Simulation summary

Q: What does HSE06 + spin-orbit coupling give for electrons in fluorite-type SrCl2?
A: The Seebeck coefficient at 600 K (doping 1e+18 per cm³) is -535 μV/K, the Seebeck coefficient at 600 K (doping 1e+19 per cm³) is -345 μV/K, the Seebeck coefficient at 600 K (doping 1e+20 per cm³) is -197 μV/K and the Seebeck coefficient at 600 K (doping 1e+21 per cm³) is -89 μV/K.

Q: What does HSE06 + spin-orbit coupling give for holes in Sn2Al2Sr3 (No. 71)?
A: The Seebeck coefficient at 600 K (doping 1e+18 per cm³) is -4 μV/K, the Seebeck coefficient at 600 K (doping 1e+19 per cm³) is -4 μV/K, the Seebeck coefficient at 600 K (doping 1e+20 per cm³) is -5 μV/K and the Seebeck coefficient at 600 K (doping 1e+21 per cm³) is -9 μV/K.

Q: What does r2SCAN + spin-orbit coupling give for electrons in Ga2InAg3Se6 (No. 82) (remark: The undoped crystal's own electrons and holes change the coefficient by 10 μV/K or more up to 10¹⁸ per cm³ at 900 K, and the second set's often at heavier doping and lower temperature too. Those values hang on the gap, and on giving electrons and holes the same relaxation time. r2SCAN usually makes a gap too narrow. HSE06 gives these bands a gap of 1.21 eV)?
A: The Seebeck coefficient at 600 K (doping 1e+18 per cm³) is -289 μV/K and the Seebeck coefficient at 600 K (doping 1e+19 per cm³) is -124 μV/K.

Task: estimate the r2SCAN + spin-orbit coupling result for electrons in Ta2ZnO6 (No. 136).
Answer: Seebeck coefficient at 600 K (doping 1e+18 per cm³) -758 μV/K, Seebeck coefficient at 600 K (doping 1e+19 per cm³) -560 μV/K, Seebeck coefficient at 600 K (doping 1e+20 per cm³) -361 μV/K and Seebeck coefficient at 600 K (doping 1e+21 per cm³) -165 μV/K